Simulation summary

formula & system & functional & remark & result \\
\hline
[HfF(OH)4(H2O)]⁻ dissolved in water & S = 0 state in an octahedral environment & ωB97M-V/SMD//B3LYP-D4 with no outer waters & - & WBI of the Hf-F bond 0.57; lowest Wiberg index between hafnium and a hydroxo ligand 0.68; max. WBI(Hf–OH) 0.78; Hf–O(water) Wiberg bond order 0.26 \\
Hf0.5Zr0.5O2 in the polar orthorhombic Pca2_1 structure with Y replacing 6.25% and Ti replacing 3.12% of the cations, charge-balanced by vacancies on 1.56% of the O sites & cell and ions relaxed to zero stress, single Zr15Hf14Y2TiO63 SQS cell, single-domain state, 1 along the long axis, 3 along P measured from the fluorite phase & r2SCAN & not checked against measurements & d33 -1.3 pm/V; d31 -4.8 pm/V; d32 -2.2 pm/V; d15 -3.4 pm/V; d24 8.7 pm/V; thin-film piezoelectric coefficient d33,f along c, substrate-clamped -3.26 pm/V \\
pair of neutral Ca and Mo atoms in vacuum & lowest-lying state found, central collision (b = 0), energy in the centre-of-mass frame & scalar-relativistic PBE0 & not checked against measurements & classical turning point at 1000 eV 0.570 Å; classical turning point at 3000 eV 0.3906 Å \\
bare Mo(110) surface & reaction Ru(EtCp)2 → C14H17Ru* + H* (by C-H scission; Ru(EtCp)2 = bis(ethylcyclopentadienyl)ruthenium) at a full inhibitor layer of ethanol (bound by EtOH → C2H5O* + ½ H2; 5.9 per nm²), 1.54 nm² surface unit cell, gas-phase pressure of 10 Pa & transition-state theory on optB88-vdW//r2SCAN+rVV10 & not checked against measurements; an unconfirmed saddle; assumes that the H is carried off; with estimated vibrations & base-10 logarithm of the per-site net rate in s⁻¹ at 150 °C, assuming no competing reactions -6.7; base-10 logarithm of the per-site net rate in s⁻¹ at 250 °C, assuming no competing reactions -5.7; base-10 logarithm of the per-site net rate in s⁻¹ at 350 °C, assuming no competing reactions -5.0 \\
an extra La atom in organosilicate glass (SiCOH) with CH2 as a quarter of its bridges & charge 0, mean over cells' lowest sites & DD-PBE0 on r2SCAN geometries & not checked against measurements; the glass is a bond-switching model & E_sol (ref. free La atom) -2.25 eV \\
O-site F dopant in a-InGaZnO4 & host O site with Zn/Ga/In/In neighbours originally at 1.97/2.01/2.11/2.54 Å & r2SCAN & a learned potential made the glass; not checked against measurements; one site in one model; in a larger cell the conduction band may take its electrons; includes a lasting rearrangement of the glass; a lower form of another sort isn't counted & charge-state transition level (+/−) under the CBM -0.98 eV \\
one Re atom on a free-standing 1H-MoS2 sheet missing one complete MoS_6 trigonal prism & as-landed position, N_sheet = 74 with PBC & r2SCAN+rVV10 & - & absolute HOMO level on the vacuum scale, atom side -5.83 eV; LUMO energy relative to the vacuum level on the atom's side -5.39 eV \\
fluorinated bixbyite In2O3(111) with 3.4 bridging F per nm², after 1.7 O per nm² were each swapped for 2 F & reaction O(surface) + F2(g) → 2 F(surface) + 1/2 O2(g), in-plane supercell area: 1.78 nm2 & RPBE//r2SCAN+rVV10 & not checked against measurements & average reaction energy from zero to this coverage -3.88 eV \\